compound  space group  theory  result
FeOTe  #51  r2SCAN+rVV10  principal EFG component Vzz at the Te site -49.3 ×10²¹ V/m²; Te quadrupolar asymmetry parameter ηQ 0.36
Ca3LiO6Ru  #167  r2SCAN  principal EFG component Vzz at the O site 5.30 ×10²¹ V/m²; O quadrupolar asymmetry parameter ηQ 0.06; unsigned quadrupole coupling constant (QCC) of O 3.28 MHz; highest ν_NQR(O) 0.983 MHz
CuFeLaSi2  #119  r2SCAN  principal EFG component Vzz at the Cu site 0.09 ×10²¹ V/m²; Cu quadrupolar asymmetry parameter ηQ 0.91; unsigned quadrupole coupling constant (QCC) of Cu 0.485 MHz; highest ν_NQR(Cu) 0.274 MHz; principal EFG component Vzz at the Si site 3.24 ×10²¹ V/m²; Si quadrupolar asymmetry parameter ηQ 0.64
As6Ba5Ga2  #55  r2SCAN+rVV10  principal EFG component Vzz at the Ga site 7.91 ×10²¹ V/m²; Ga quadrupolar asymmetry parameter ηQ 0.14; unsigned quadrupole coupling constant (QCC) of Ga 32.7 MHz; highest ν_NQR(Ga) 16.4 MHz
C2H14CuF8N2O4V2  P-1  r2SCAN+U+rVV10  principal EFG component Vzz at the C site 3.71 ×10²¹ V/m²; C quadrupolar asymmetry parameter ηQ 0.37
InCrTe2  P-3m1  r2SCAN+rVV10  principal EFG component Vzz at the In site -2.13 ×10²¹ V/m²; In quadrupolar asymmetry parameter ηQ 0.00; unsigned quadrupole coupling constant (QCC) of In 39.8 MHz; highest ν_NQR(In) 6.63 MHz; principal EFG component Vzz at the Cr site 1.08 ×10²¹ V/m²; Cr quadrupolar asymmetry parameter ηQ 0.00
AgBiS2  #15  r2SCAN  principal EFG component Vzz at the Bi site -21.6 ×10²¹ V/m²; Bi quadrupolar asymmetry parameter ηQ 0.60; unsigned quadrupole coupling constant (QCC) of Bi 221 MHz; highest ν_NQR(Bi) 35.7 MHz
Ag3ScCl6  R-3  r2SCAN  principal EFG component Vzz at the Sc site 0.032 ×10²¹ V/m²; Sc quadrupolar asymmetry parameter ηQ 0.00; unsigned quadrupole coupling constant (QCC) of Sc 0.171 MHz; highest ν_NQR(Sc) 0.037 MHz; principal EFG component Vzz at the Cl site 5.59 ×10²¹ V/m²; Cl quadrupolar asymmetry parameter ηQ 0.96
Ru3V2Zr  #123  r2SCAN  principal EFG component Vzz at the Zr site -8.06 ×10²¹ V/m²; Zr quadrupolar asymmetry parameter ηQ 0.00; unsigned quadrupole coupling constant (QCC) of Zr 34.3 MHz; highest ν_NQR(Zr) 10.3 MHz; principal EFG component Vzz at the V site 1.54 ×10²¹ V/m²; V quadrupolar asymmetry parameter ηQ 0.00
BaSr2Te3  #71  r2SCAN+rVV10  principal EFG component Vzz at the Ba site -2.23 ×10²¹ V/m²; Ba quadrupolar asymmetry parameter ηQ 0.70; unsigned quadrupole coupling constant (QCC) of Ba 12.7 MHz; highest ν_NQR(Ba) 6.86 MHz; principal EFG component Vzz at the Sr site 0.89 ×10²¹ V/m²; Sr quadrupolar asymmetry parameter ηQ 0.41
Cu2As2Se5  C2/m  r2SCAN+rVV10  principal EFG component Vzz at the Cu site -3.75 ×10²¹ V/m²; Cu quadrupolar asymmetry parameter ηQ 0.49; unsigned quadrupole coupling constant (QCC) of Cu 20.0 MHz; highest ν_NQR(Cu) 10.4 MHz; principal EFG component Vzz at the As site -13.9 ×10²¹ V/m²; As quadrupolar asymmetry parameter ηQ 0.11
ordered Sr0.5Ca0.5Cu  #160  r2SCAN+rVV10  principal EFG component Vzz at the Sr site -1.96 ×10²¹ V/m²; Sr quadrupolar asymmetry parameter ηQ 0.00; unsigned quadrupole coupling constant (QCC) of Sr 14.4 MHz; highest ν_NQR(Sr) 2.40 MHz; principal EFG component Vzz at the Ca site 0.05 ×10²¹ V/m²; Ca quadrupolar asymmetry parameter ηQ 0.00